Computed values

With DFT-r2SCAN, we obtain for HfCoIr (space group Imma, no. 74) a net spin moment of 0.6 μB per atom.

With DFT-r2SCAN, we obtain for V₃W₃Cr₂ (space group Immm, no. 71) a net spin moment of 0.0 μB per atom.

Calculations on U₂Rh₂Sn (space group P4/mbm, no. 127) with DFT-r2SCAN yield a net spin moment of 0.0 μB per atom.

With r2SCAN+U, we obtain for BiMnCrO₆ (space group P4₂nm, no. 102) a net spin moment of 0.0 μB per atom.

Calculations on NiAuO₂ (space group R-3m, no. 166) with r2SCAN+U yield a net spin moment of 0.3 μB per atom.

Calculations on CoP3O9 (space group Pccn) with r2SCAN+U yield a net spin moment of 0.0 μB per atom.

With DFT-r2SCAN, we obtain for YNb₂Fe₂ (space group I4/mmm, no. 139) a net spin moment of 0.0 μB per atom.

With DFT-r2SCAN, we obtain for Nb₂V₂GeSi (space group P4mm, no. 99) a net spin moment of 0.0 μB per atom.

With r2SCAN+U, we obtain for V₃O₄F₂ (space group C2/m, no. 12) a net spin moment of 0.3 μB per atom.

With DFT-r2SCAN, we obtain for La₂MnPd₄As₃ (space group P-4m2, no. 115) a net spin moment of 0.0 μB per atom.

Calculations on NiPd₃Zn₂ (space group Cmmm, no. 65) with DFT-r2SCAN yield a net spin moment of 0.0 μB per atom.

Calculations on CaMnGe₂ (space group P2₁/m, no. 11) with DFT-r2SCAN yield a net spin moment of 0.0 μB per atom.